First-principles data

Crystal & Space group & System & Theory & Result \\
\hline
Sb$_{2}$SeTe$_{2}$ & #160 & - & PBE+D3(BJ) & length of lattice vector a 4.185 angstrom; unit cell dimension c 29.04 angstrom; density 6.533 g/cm^3; average nearest-neighbor distance 2.948 angstrom; average spacing between adjacent layers 9.678 angstrom \\
AlGa$_{4}$P$_{5}$ & #119 & (1 0 0) slab, 7.7 Å slab & PET-MAD-S 1.6 (machine-learned potential) & surface formation energy 0.90 J/m² \\